First-principles data

When V_O defect in the interface region of a-SiO2 on a-InGaZnO4, interface model 2 (5.3 Å into the amorphous SiO2 from interface 2, total charge 0, reaction: Si-Si + H2 → Si-H + H-Si) is calculated with r2SCAN meta-GGA (remark: one path at one site in one model; may include a change elsewhere in the stack; not checked against measurements), the initial-state energy, EIS, with the lone neutral site and H2 in the gas phase as the energy zero is -0.04 eV, the ETS − E(site⁰) − E(H2, gas) is 1.50 eV and the EFS − E(site⁰) − E(H2, gas) is -2.01 eV.
We ran RPBE on V_O defect in the interface region of a-Al2O3 on a-InGaZnO4 (0.4 Å into the amorphous Al2O3 from interface 2, total charge 0, reaction: the O vacancy + H2 → 2 H on its cations) (remark: one path at one site in one model; the H2 is bound to the site; the start is hardly a minimum; not checked against measurements) and found that its initial-state energy, EIS, with the lone neutral site and H2 in the gas phase as the energy zero is 1.87 eV.
We ran r2SCAN meta-GGA on V_O near the orthorhombic Hf0.5Zr0.5O2(100)/amorphous SiO2 interface (5.0 Å into the amorphous SiO2 from interface 1, total charge 0, reaction: Si-Si + H2 → Si-H + H-Si) (remark: one path at one site in one model; may include a change elsewhere in the stack; not checked against measurements) and found that its initial-state energy, EIS, with the lone neutral site and H2 in the gas phase as the energy zero is -0.01 eV, its ETS − E(site⁰) − E(H2, gas) is 1.98 eV and its EFS − E(site⁰) − E(H2, gas) is -0.86 eV.
We ran r2SCAN+rVV10 on an O vacancy near the interface of SiO2 on relaxed Si0.25Ge0.75(001) (0.1 Å into the Si0.25Ge0.75 from interface 1, total charge 0, reaction: Si-Si + H2 → Si-H + H-Si) (remark: one path at one site in one model; the reactants have a lower arrangement; not checked against measurements) and found that its initial-state energy, EIS, with the lone neutral site and H2 in the gas phase as the energy zero is 0.62 eV.